Simulation summary

- HgZn2Te3 in #44: PET-OMat-S (machine-learned potential) polycrystalline shear modulus in the Voigt-Reuss-Hill approximation 18.65 GPa, Young's modulus E in the Hill approximation 48.20 GPa, Voigt-Reuss-Hill Poisson ratio ν_VRH 0.292, longitudinal sound speed in the polycrystalline material 3.196 km s⁻¹, transverse acoustic velocity v_T in polycrystalline form 1.731 km s⁻¹, Debye temperature from elastic wave velocities 181.6 K
- Mn4ZrCaSi4 in #12: PET-OMat-S (machine-learned potential) polycrystalline shear modulus in the Voigt-Reuss-Hill approximation 69.77 GPa, Young's modulus E in the Hill approximation 177.5 GPa